Computed values

Crystal  Symmetry  System  Method  Remark  Formation energy [eV per atom]
monoclinic CaCu2SiSe3Te  #8  Cm order with 44% unlike pairs  PET-MAD-S 1.6 (machine-learned potential)  doubtful  -0.7